Hf2RaN3 (space group P-3m1, no. 164), no spin | r2SCAN | mass per unit volume 11.73 g cm⁻³ | E_coh per atom 6.25 eV per atom | density of states at the Fermi level 0.213 per eV per atom
TcAl2 (space group I4/mmm) | r2SCAN | mass per unit volume 5.87 g cm⁻³ | formation energy with respect to competing phases 68 meV/atom | E_coh per atom 4.93 eV per atom | density of states at the Fermi level 0.66 per eV per atom
ordered FeAs0.5P1.5 (space group Pm, no. 6) | r²SCAN+rVV10 | mass per unit volume 5.91 g cm⁻³ | formation energy with respect to competing phases 22 meV/atom | E_coh per atom 4.30 eV per atom
scandium tellurate (space group P321, no. 150) | r2SCAN | mass per unit volume 4.88 g cm⁻³ | formation energy with respect to competing phases -77 meV/atom | E_coh per atom 5.74 eV per atom